Simulation summary

Calculations on Mg₄Zr₁₂C₃N₁₃ (#166) with r²SCAN yield a density of 6.15 g/cm³, an energy above competing phases of 1 meV/atom, a cohesive energy of 6.65 eV/atom and a states at Fermi level of 0.14 per eV per atom.
Calculations on V3SiC (Cmcm) with r²SCAN yield a density of 5.59 g/cm³, an energy above competing phases of 26 meV/atom, a cohesive energy of 5.89 eV/atom and a states at Fermi level of 0.58 per eV per atom.
Calculations on TiNiPb (#115) with GGA-PBEsol yield a density of 9.82 g/cm³ and an energy above competing phases of 49 meV/atom.
With r²SCAN, we obtain for ScZr2TaO8 (P-1) a density of 6.83 g/cm³, an energy above competing phases of 38 meV/atom and a cohesive energy of 7.41 eV/atom.
Calculations on ZnBe₃₁O₃₂ (#115) with r²SCAN yield a density of 3.19 g/cm³, an energy above competing phases of 23 meV/atom and a cohesive energy of 6.20 eV/atom.
Calculations on TiVRe₂ (#225) with GGA-PBEsol yield a density of 13.90 g/cm³, an energy above competing phases of 5 meV/atom and a states at Fermi level of 0.52 per eV per atom.
Calculations on inverse perovskite Sr₃GeO (#62) with r2SCAN+rVV10 yield a density of 4.59 g/cm³, an energy above competing phases of -22 meV/atom and a cohesive energy of 4.19 eV/atom.
With r²SCAN, we obtain for Ti₅ON₄ (#166) a density of 5.41 g/cm³, an energy above competing phases of 29 meV/atom, a cohesive energy of 6.63 eV/atom and a states at Fermi level of 0.48 per eV per atom.
With r²SCAN, we obtain for TmCr₆GaGe₅ (#6) a density of 7.45 g/cm³, an energy above competing phases of 34 meV/atom and a states at Fermi level of 0.28 per eV per atom.
Calculations on CoZn₃ (#139) with r²SCAN yield a density of 8.37 g/cm³, a cohesive energy of 2.31 eV/atom and a states at Fermi level of 0.136 per eV per atom.
Calculations on antifluorite Be₂Si with r²SCAN yield a density of 2.07 g/cm³, an energy above competing phases of 252 meV/atom, a cohesive energy of 3.84 eV/atom and a states at Fermi level of 0.12 per eV per atom.
Calculations on Bi₆TaO₁₂ (#148) with r2SCAN+rVV10 yield a density of 9.44 g/cm³, an energy above competing phases of 48 meV/atom, a cohesive energy of 4.68 eV/atom and a states at Fermi level of 0.51 per eV per atom.
Calculations on KAg2SbS4 (I-42m) with r²SCAN yield a density of 4.12 g/cm³, an energy above competing phases of -1 meV/atom and a cohesive energy of 3.11 eV/atom.
With r²SCAN, we obtain for Sr₂AgInP₂H₂ (#53) a density of 4.88 g/cm³ and a cohesive energy of 3.20 eV/atom.
With vdW-DF-cx, we obtain for YSiH (#63) a density of 4.48 g/cm³, an energy above competing phases of -52 meV/atom and a states at Fermi level of 0.14 per eV per atom.
Calculations on Mg₃W₂Mo₃N₁₀ (#194) with r²SCAN yield a density of 8.35 g/cm³, an energy above competing phases of 21 meV/atom and a cohesive energy of 5.62 eV/atom.
Calculations on Cs₃Ag (#11) with r²SCAN yield a density of 2.51 g/cm³, an energy above competing phases of 33 meV/atom, a cohesive energy of 1.20 eV/atom and a states at Fermi level of 0.73 per eV per atom.
Calculations on K₃MgTiBr₉ (#173) with r²SCAN yield a density of 3.38 g/cm³, an energy above competing phases of 16 meV/atom and a cohesive energy of 3.21 eV/atom.
With r²SCAN, we obtain for HfSnO₃ (#160) a density of 7.97 g/cm³, an energy above competing phases of 144 meV/atom and a cohesive energy of 6.33 eV/atom.
With r²SCAN, we obtain for BaFe3NiP12 (R-3) a density of 5.01 g/cm³, an energy above competing phases of 28 meV/atom, a cohesive energy of 4.10 eV/atom and a states at Fermi level of 0.02 per eV per atom.
With r2SCAN+rVV10, we obtain for Rb4Hf2(O2)F10 (C2/m) a density of 5.41 g/cm³, an energy above competing phases of 28 meV/atom and a cohesive energy of 5.17 eV/atom.
With r²SCAN, we obtain for Ni₂Cu₅Al (#123) a density of 8.42 g/cm³, an energy above competing phases of 39 meV/atom, a cohesive energy of 4.20 eV/atom and a states at Fermi level of 0.28 per eV per atom.
Calculations on HfVO₃ (#63) with r2SCAN+U yield a density of 8.17 g/cm³ and an energy above competing phases of 7 meV/atom.
Calculations on MgFeRhO₄ (#74) with r2SCAN+U yield a density of 5.49 g/cm³ and an energy above competing phases of -11 meV/atom.